Compound	Space group	Case	Functional	Remark	Result
Ru3Cr(001)	#59	film 4.6 angstroms in thickness	PBEsol	-	E_surf 3.0 J/m²
filled β-Mn-type Ni2Mo3N	-	neutral hydrogen interstitial (H(i)), calculated in a cell of 24 atoms	PBEsol	-	electronic density of states near the Fermi level (within about 0.4 eV) 0.570 states/eV per atom
Ag3LiK4Se4	#121	-	vdW-DF	-	energy of mixing ΔE_mix (reference states: KAgSe and KLiSe, both in space group P4/nmm) 0.905 meV per atom
ZnPt7Ca2P3	#119	-	HSE06	-	electronic density of states near the Fermi level (within about 0.4 eV) 0.235 states/eV per atom
Sc3PdGa2	P4/mmm	-	PBEsol+DMFT	-	maximum PM-phase persistent d-shell moment 0.017 μ_B; largest instantaneous d-shell magnetic moment 0.771 μ_B; quasiparticle mass enhancement 1/Z 1.003
SnCaO3(10-11)	#148	film 13.6 angstroms in thickness	PBEsol	-	calculated E_g^dir 2.198 eV
NbTe5	#63	free-standing 2D crystal, 1L	r2SCAN+D3(BJ)	-	work function φ 4.2 eV
Ga3AlN3As	Pm	In substituting for Ga (site 4 of 6), 1 in 12	PBEsol	-	substitution energy 0.3 eV
mullite-type Al4Bi2O9	-	aluminum-site zinc (Zn(Al)) (6-fold site), 1 out of 8	SevenNet-l3i5 (machine-learned potential)	-	substitution energy 5.6 eV
CaCo2Si2N	I4/mmm	(100) surface, 7.4 Å film	HSE06	-	electronic density of states near the Fermi level (within about 0.2 eV) 0.299 states/eV per atom
SiSSe	P21/c	-	r2SCAN+D3(BJ)	-	formation energy from the elements -0.7 eV/atom
In2AlN2P	Imm2	(010) surface, 5.0 Å film	mBEEF	doubtful: it includes the strain energy of another functional's geometry	E_surf 0.2 J/m²